Simulation summary

yttrium indium selenide YInSe3 (space group R3m); hybrid DFT (HSE06); calculated band gap: 1.57 eV
sodium magnesium chloride Na2MgCl4 (space group Imma); hybrid DFT (HSE06); calculated band gap: 6.28 eV